First-principles data

Ru4RhAl5, (110) film, about 9 Å thick ({310} on the underlying cubic axes), with Ga for the outermost Al by HSE12s+SOC => vacuum work function 4.18 eV
InGeTe3(010) slab (P2_1/m, No. 11), 4.2 Å thick by GGA-PBEsol => vacuum work function 5.28 eV